DFT results

C26H26Br2N4O2 (P-1)
functional: r²SCAN+rVV10
mean Bader basin volume (C): 9.2 Å³
mean Bader basin volume (H): 6.7 Å³
mean Bader basin volume (O): 17.5 Å³
mean Bader basin volume (N): 13.5 Å³
mean Bader basin volume (Br): 35.8 Å³

NaAg2AuCl8 (P2/m)
functional: r²SCAN+rVV10
mean Bader basin volume (Na): 9.1 Å³
mean Bader basin volume (Ag): 17.5 Å³
mean Bader basin volume (Au): 18.4 Å³
mean Bader basin volume (Cl): 29.9 Å³